DFT results

At the r2SCANh level, SiBi4Te7 in P-3m1 shows a theoretical direct gap Eg,dir of 1.102 eV.